Simulation summary

Compound, Space group, System, Functional, Remark, Result
barium aluminum germanide (Ba7Al4Ge9), No. 42, -, r2SCAN meta-GGA, -, average DOS within approximately ±0.4 eV of the Fermi level 0.302 states/eV per atom
intermetallic Mg8LaZn4, No. 139, "Al substituting for Zn (site 1 of 2), 1-in-16 replacement", DFT (PBEsol), doubtful, average DOS within approximately ±0.4 eV of the Fermi level 0.343 states/eV per atom
intermetallic MnAu6Cd2, No. 12, -, r2SCAN meta-GGA, not the ground state, average DOS within approximately ±0.4 eV of the Fermi level 0.265 states/eV per atom; spin polarisation near the Fermi level -2.28 %; maximum atom-resolved spin moment 4.205 Bohr magnetons
La4SbSe3, No. 47, -, HSE06 hybrid DFT, -, average DOS within approximately ±0.4 eV of the Fermi level 0.458 states/eV per atom
Cr2CoB2, P4/mbm, "neutral B vacancy, 40-atom cell", r2SCAN+rVV10, -, average DOS within approximately ±0.4 eV of the Fermi level 0.584 states/eV per atom; spin polarisation near the Fermi level 47.47 %; total spin magnetic moment of the cell 35.43 Bohr magnetons; maximum atom-resolved spin moment 1.641 Bohr magnetons
intermetallic TiPd2, No. 139, "Ge substituting for Pd, 1-in-18 replacement", HSE06 hybrid DFT, -, average DOS within approximately ±0.4 eV of the Fermi level 0.354 states/eV per atom
intermetallic CaPd4Ga6, No. 187, -, r2SCAN meta-GGA, -, average DOS within approximately ±0.4 eV of the Fermi level 0.332 states/eV per atom
intermetallic CaZr2Ir2, No. 69, -, HSE06 hybrid DFT, -, average DOS within approximately ±0.4 eV of the Fermi level 0.528 states/eV per atom
δ-tungsten carbide, -, "Nb substituting for W, 1-in-18 replacement", HSEsol, -, average DOS within approximately ±0.4 eV of the Fermi level 0.146 states/eV per atom
Ta4Nb4CN3, P3m1, "neutral N vacancy (site 2 of 3), 48-atom cell", HISS, -, average DOS within approximately ±0.4 eV of the Fermi level 0.377 states/eV per atom
intermetallic W6PtNi, No. 123, "neutral Pt-on-W antisite (next to 4 Ni and 8 W), 32-atom simulation cell", HSE06 hybrid DFT, -, average DOS within approximately ±0.4 eV of the Fermi level 0.551 states/eV per atom
anti-Th3P4-type Gd4Sb3, -, -, HISS, -, average DOS within approximately ±0.4 eV of the Fermi level 0.255 states/eV per atom; spin polarisation near the Fermi level 74.99 %; maximum atom-resolved spin moment 7.455 Bohr magnetons
Ge2BiInTe5, No. 156, -, HSEsol, -, average DOS within approximately ±0.4 eV of the Fermi level 0.247 states/eV per atom
Zr7TaC4N4, Pm, -, HSE06 hybrid DFT, -, average DOS within approximately ±0.4 eV of the Fermi level 0.236 states/eV per atom
intermetallic Rh4Ni, No. 139, "neutral Ni-site vacancy, 25-atom simulation cell", DFT (PBEsol), -, average DOS within approximately ±0.4 eV of the Fermi level 1.504 states/eV per atom
Cu2LaSb2Se2O4, No. 139, -, r2SCAN+rVV10, -, average DOS within approximately ±0.4 eV of the Fermi level 0.263 states/eV per atom